First-principles data

Compound, Space group, System, Functional, Remark, Result
WCoFe6, "Fmmm, no. 69", -, r²SCAN, doubtful: it includes the strain energy of another functional's geometry, formation energy 0.37 eV per atom
Li2HfF6, P-31m, -, WC, -, shear modulus (Hill average) 40.04 GPa; Young's modulus (Hill average) 98.88 GPa; elastic constant C11 104.5 GPa; elastic constant C12 29.93 GPa; elastic constant C13 44.20 GPa
Nb6V7, R-3m, -, GGA-PBEsol, -, density of states within about 0.4 eV of the Fermi level 1.092 states/eV per atom
perfluoropentacene, "C2/m, no. 12", at 8 GPa, HSE06+D3, -, lowest optical phonon at the zone centre (negative if imaginary) 22.69 cm⁻¹
L12 CoNi3, -, -, EAM (force field), -, volume 11.0 Å³ per atom
Zr2NiGa3, "R-3m, no. 166", -, PBEsol+DMFT, -, largest lasting moment of a d shell in the paramagnet 0.130 μB; largest instantaneous moment of a d shell 1.032 μB; mass enhancement of the quasiparticles 1.108
Hf3CrN4, R-3m, -, SevenNet-0 (machine-learned potential), -, elastic constant C44 87.86 GPa; Poisson's ratio (Hill average) 0.352; longitudinal speed of sound in a polycrystal 5.254 km/s; transverse speed of sound in a polycrystal 2.510 km/s; elastic Debye temperature 379.2 K
KNaCu2S2, "Pmma, no. 51", Cm order with 57% unlike pairs, r²SCAN, -, formation energy -0.81 eV per atom
Ag2CdSnTe4, "I-42m, no. 121", +1% uniaxial strain along [001], DFT-LDA, -, calculated band gap 0.00 eV
In6P4SbAs, "C222, no. 21", -, GW (G0W0 from r²SCAN), -, calculated band gap 0.72 eV
V2Ir3Hg, "P4/mmm, no. 123", -, r²SCAN, -, density of states within about 0.2 eV of the Fermi level 0.912 states/eV per atom
Ag2TeCl6, "R-3, no. 148", +0.5% biaxial strain in the (11-20) plane, PET-OMAD-S+D3(BJ) (machine-learned potential), -, volume 23.5 Å³ per atom